Computed values

Compound; Symmetry; Method; Remark; Net moment [μB/atom]
orthorhombic CsLuZnS3; Cmcm, #63; r2SCAN meta-GGA; -; 0.0
rhombohedral Cs3CuS2; R-3c, #167; r2SCAN meta-GGA; -; 0.0
tetragonal TlLaTiO4; P4/nmm, #129; r2SCAN+rVV10; -; 0.0
triclinic Cs4U3Mo3O20; P1, #1; HSE06 hybrid DFT; -; 0.0
orthorhombic In3GeO6; Cmc21, #36; r2SCAN meta-GGA; -; 0.0
tetragonal YPd5Sn; P4/mmm, #123; r2SCAN+rVV10; -; 0.0
orthorhombic BaAgPb4; Cmcm, #63; r2SCAN meta-GGA; -; 0.0
ZrNbCu; P4/nmm; r2SCAN meta-GGA; -; 0.0
orthorhombic Zn2SiO4; Pbca, #61; HSE06 hybrid DFT; -; 0.0
monoclinic CaIn2I8; C2/m, #12; r2SCAN+rVV10; -; 0.0
monoclinic Bi11CrF36; C2, #5; DFT (PBEsol); the magnetic order is undecided; 0.1
orthorhombic MnFe3In2; Cmmm, #65; r2SCAN meta-GGA; -; 1.9
NdPdSn; P-62m; r2SCAN meta-GGA; 4f moments left out; 0.0
monoclinic K2CdSnO4; C2, #5; r2SCAN+rVV10; -; 0.0
trigonal SrCd2Sb2; P-3m1, #164; r2SCAN+rVV10; -; 0.0
hexagonal Pb6GeO8; P63mc, #186; r2SCAN meta-GGA; -; 0.0